First-principles data

When Mg3Mn3Se4Te2 (P3m1) is calculated with PBEsol+DMFT (remark: not the ground state), the largest long-lived d-shell local moment in the paramagnetic state is 4.837 Bohr magnetons and the maximum equal-time d-shell moment is 4.853 Bohr magnetons.